rhombohedral Na3Li3HgCl8 in R-3m; r²SCAN; Bader volume averaged over Na sites: 9.0 Å3; Bader volume averaged over Li sites: 3.9 Å3; Bader volume averaged over Hg sites: 19.3 Å3; Bader volume averaged over Cl sites: 32.1 Å3
orthorhombic LaNiIn in Pnma; r²SCAN; Bader volume averaged over La sites: 23.1 Å3; Bader volume averaged over Ni sites: 19.7 Å3; Bader volume averaged over In sites: 23.8 Å3
Ca2TiPt3Ge4 in P-4m2; r²SCAN; Bader volume averaged over Ca sites: 13.6 Å3; Bader volume averaged over Ti sites: 11.5 Å3; Bader volume averaged over Pt sites: 25.5 Å3; Bader volume averaged over Ge sites: 18.5 Å3
tetragonal Cs2MgF4 in I4/mmm; r²SCAN; Bader volume averaged over Cs sites: 32.4 Å3; Bader volume averaged over Mg sites: 4.7 Å3; Bader volume averaged over F sites: 14.8 Å3
BaEuZnS3 in Cmcm; r2SCAN+rVV10; Bader volume averaged over Ba sites: 27.0 Å3; Bader volume averaged over Eu sites: 18.9 Å3; Bader volume averaged over Zn sites: 13.2 Å3; Bader volume averaged over S sites: 30.7 Å3
monoclinic IrIn3Sn in C2/m; r²SCAN; Bader volume averaged over Ir sites: 24.5 Å3; Bader volume averaged over In sites: 23.6 Å3; Bader volume averaged over Sn sites: 25.2 Å3
orthorhombic K2AgGeBr5 in Cmc21; r2SCAN+rVV10; Bader volume averaged over K sites: 21.5 Å3; Bader volume averaged over Ag sites: 23.6 Å3; Bader volume averaged over Ge sites: 18.4 Å3; Bader volume averaged over Br sites: 36.9 Å3
monoclinic Na2Fe(CO3)(PO4) in P21/m; r2SCAN+U; Bader volume averaged over Na sites: 8.6 Å3; Bader volume averaged over Fe sites: 8.0 Å3; Bader volume averaged over C sites: 3.4 Å3; Bader volume averaged over P sites: 2.8 Å3; Bader volume averaged over O sites: 16.3 Å3